First-principles data

With PBE+D3(BJ), we obtain for Al4 S2 Se1 Te1 in #156 (-1.5% uniaxial deformation along [1-100]) a strain energy Es of 1.603 meV/atom and a σ_uniaxial (tensile > 0) of -1.288 GPa.